compound & space group & case & theory & remark & result \\
\hline
niobium gallium carbide (Nb$_2$GaC) & #166 & on the lattice of V2GaC & DFT-PBEsol & - & density of states N(E) averaged over approximately E$_F$ ± 0.2 eV 0.349 states/eV per atom; Fermi velocity averaged over the Fermi surface 6.026 10⁵ m/s \\
Ca$_2$Au$_2$Cu$_3$ & #12 & -1.2% uniaxial strain along [001] & DFT-r2SCAN & - & density of states N(E) averaged over approximately E$_F$ ± 0.2 eV 0.300 states/eV per atom; strain-induced change in total energy 0.659 meV atom⁻¹; uniaxial stress (tension positive) -0.856 GPa \\
ZrNiAuSi2 & I-4m2 & on the lattice of ZrNiCuSi2 & DFT-HSE06 & - & C33 405.3 GPa; C44 105.9 GPa; Voigt-Reuss-Hill Poisson ratio ν$_{VRH}$ 0.340; polycrystalline longitudinal sound velocity 6.227 km s⁻¹; polycrystalline transverse sound velocity 3.067 km s⁻¹; θ$_D$ from the mean sound velocity 426.8 K \\
HfTiAu$_2$ & #12 & +2.4% uniaxial strain along [100] & DFT-HSE06 & - & calculated energy band gap 0.00 eV \\
Cd$_2$Mn$_2$SSe$_3$ & #1 & -1.2% uniaxial strain along [001] & CAM-B3LYP & - & magnetization M 0.00 μB per atom \\
trimanganese silicide (Mn$_3$Si) & #194 & spins up-up-down & DFT-PBEsol & doubtful: the cells may differ in a second way, such as a distortion that only some of them made, so their differences needn't come from the stated change & relative total energy (ferromagnetic start = 0) -21.12 meV per Mn atom \\
LiScTaCoCu$_2$Al$_3$ & #6 & - & DFT-PBEsol & without LO-TO splitting & maximum zone-center phonon frequency (no LO-TO splitting) 370 cm-1 \\
Ag$_2$CuSn & #123 & - & LDA (VWN) & - & density of states N(E) averaged over approximately E$_F$ ± 0.2 eV 0.305 states/eV per atom; Fermi velocity averaged over the Fermi surface 10.95 10⁵ m/s \\